Calculated properties

r²SCAN run on Al8As7Sb in F-43m, substitutional La on the Al site, ordered alloy, 16e site, 4 As neighbours at a mean 2.48 Å finished: distance from the La atom to its nearest neighbour, As (charge 0) = 2.81 Å, displacement of the La atom from the lattice site (charge 0) = 0.84 Å